ωB97X-D3(BJ) run on gaseous SH(NEt2)⁻, doublet, in loosely held pieces, anion of: (diethylamido)hydridosulfur finished: zero-point energy = 3.874 eV
ωB97X-D3(BJ) run on gaseous C6H5Cl⁻, doublet, much stretched, anion of: chlorobenzene (remark: the ion is at best metastable) finished: zero-point energy = 2.382 eV
ωB97X-D3(BJ) run on gaseous Mo(NtBu)(NMe2)2⁻, doublet, anion of: (tert-butylimido)bis(dimethylamido)molybdenum finished: zero-point energy = 7.829 eV
ωB97X-D3(BJ) run on gaseous GaH2(NEt2), name: (diethylamido)dihydridogallium finished: zero-point energy = 4.184 eV
ωB97X-D3(BJ) run on gaseous Ni(CO)2(NCMe)⁻, doublet, anion of: (acetonitrile)dicarbonylnickel finished: zero-point energy = 1.655 eV
ωB97X-D3(BJ) run on gaseous TiMeCl2⁻, triplet, anion of: dichloro(methyl)titanium finished: zero-point energy = 0.964 eV, harmonic frequency of the softest vibrational mode = 81 1/cm, ω_max (harmonic) = 3062 1/cm
ωB97X-D3(BJ) run on gaseous AlCl2(OH2)⁺, singlet, cation of: aquadichloroaluminium finished: zero-point energy = 0.798 eV, harmonic frequency of the softest vibrational mode = 147 1/cm, ω_max (harmonic) = 3804 1/cm
ωB97X-D3(BJ) run on gaseous SnMe3(CF3), name: trimethyl(trifluoromethyl)tin finished: zero-point energy = 3.330 eV
ωB97X-D3(BJ) run on gaseous GaCl2(OtBu)⁺, doublet, cation of: (tert-butoxo)dichlorogallium finished: zero-point energy = 3.456 eV
ωB97X-D3(BJ) run on gaseous SeO2⁺, doublet, cation of: selenium dioxide finished: zero-point energy = 0.132 eV
ωB97X-D3(BJ) run on gaseous AuCl(NH3)⁻, doublet, in loosely held pieces, anion of: amminechlorogold finished: zero-point energy = 0.994 eV, harmonic frequency of the softest vibrational mode = 45 1/cm, ω_max (harmonic) = 3589 1/cm
ωB97X-D3(BJ) run on gaseous SiOFBr, name: bromofluorooxosilicon finished: zero-point energy = 0.220 eV
ωB97X-D3(BJ) run on gaseous YCl2Br, name: bromodichloroyttrium finished: zero-point energy = 0.076 eV
ωB97X-D3(BJ) run on gaseous TeMe(SMe)⁻, doublet, anion of: (methanethiolato)(methyl)tellurium finished: zero-point energy = 2.025 eV
ωB97X-D3(BJ) run on gaseous CdBr2, name: cadmium dibromide finished: zero-point energy = 0.042 eV
ωB97X-D3(BJ) run on gaseous TiCpCl2⁺, singlet, cation of: dichloro(cyclopentadienyl)titanium finished: zero-point energy = 2.412 eV